Calculated properties

Q: What does MEAM (force field) give for Ti3Co (Immm) (shear strain of +4.5% between the [100] and [001] directions) (remark: doubtful: it relaxed to a cell whose proportions differ from the given one's by over 8%)?
A: The lowest zone-centre optic mode frequency (negative when imaginary) is 120.9 cm-1.

Q: What does HSE06 give for InGaAsSb (P-4m2)?
A: The lowest zone-centre optic mode frequency (negative when imaginary) is 45.89 cm-1.

Task: estimate the r2SCAN result for Cu2MnSiSe4 (I-42m) (cell parameters taken from Cu2CdSiSe4).
Answer: lowest zone-centre optic mode frequency (negative when imaginary) 59.87 cm-1

Q: What does PBEsol give for Ge5Si3 (Pm) (+3.6% biaxial strain in the (001) plane, other dimensions held)?
A: The lowest zone-centre optic mode frequency (negative when imaginary) is 64.86 cm-1.

Task: estimate the PET-OMat-S (machine-learned potential) result for MgHgZn2S4 (P3m1).
Answer: lowest zone-centre optic mode frequency (negative when imaginary) 30.38 cm-1, average lattice thermal conductivity at 300 K 3.411 W m⁻¹ K⁻¹, κph(300 K) perpendicular to the c axis 4.390 W m⁻¹ K⁻¹, lattice thermal conductivity parallel to c (300 K) 1.453 W m⁻¹ K⁻¹ and isotropic average of the lattice thermal conductivity tensor at 300 K in the absence of isotopic disorder 3.485 W m⁻¹ K⁻¹

Q: What does r2SCAN give for AlBAs2 (P-4m2) (-1.5% biaxial strain in the (001) plane)?
A: The lowest zone-centre optic mode frequency (negative when imaginary) is 82.23 cm-1.

Task: estimate the PET-OMat-S (machine-learned potential) result for HfZrCo2As2 (P-4m2) (on the lattice of HfZrIr2As2).
Answer: lowest zone-centre optic mode frequency (negative when imaginary) 95.16 cm-1

Q: What does rVV10 give for BTe (R-3m)?
A: The lowest zone-centre optic mode frequency (negative when imaginary) is 92.14 cm-1, the average lattice thermal conductivity at 300 K is 40.46 W m⁻¹ K⁻¹, the κph(300 K) perpendicular to the c axis is 59.49 W m⁻¹ K⁻¹ and the isotropic average of the lattice thermal conductivity tensor at 300 K in the absence of isotopic disorder is 62.47 W m⁻¹ K⁻¹.